Task: estimate the HSE06 hybrid DFT result for Mg4N2Te (space group Fd-3m).
Answer: calculated minimum direct band gap 3.22 eV and calculated E_gap with SO coupling 3.09 eV

Task: estimate the HSE06 hybrid DFT result for HfTi2O6 (space group C2/m).
Answer: calculated minimum direct band gap 4.89 eV